Formula & Case & Method & Remark & Result \\
\hline
α-quartz SiO₂(0001) with 9.7 geminal silanols per nm² and an OH-for-Cl exchange density of 6.3 nm⁻² & one impact of a neutral 25 eV Ar atom, incident along the normal, aimed at a point 0.1 Å from the highest Si atom, on a line that passes 1.97 Å from Cl 2.7 Å above the top and 1.32 Å from H 1.7 Å above the top, slab at 0 K & r2SCAN molecular dynamics & not checked against measurements; the total energy wasn't well conserved; one trajectory, not a mean & kinetic energy of the scattered Ar 0.86 eV; E_f/Ei of the scattered Ar 3.4 %; kinetic energy of the HCl (loose before the impact) ejected from the front 1.69 eV; rotational and vibrational kinetic energy of the HCl (loose before the impact) ejected from the front (as it comes clear) 0.01 eV \\
adsorbate-free TiN(100) & one impact of a neutral 35 eV Ar atom, incident along the normal, aimed at a point 0.1 Å from the highest Ti atom, on a line that passes 0.10 Å from Ti 0.2 Å below the top and 0.10 Å from N 2.2 Å below the top, slab at 0 K & r2SCAN molecular dynamics & not checked against measurements; one trajectory, not a mean & kinetic energy of the scattered Ar 3.54 eV; E_f/Ei of the scattered Ar 10.1 %; θf (scattered Ar, from normal) 8 °; scattering angle of reflected Ar relative to the incident direction 172 ° \\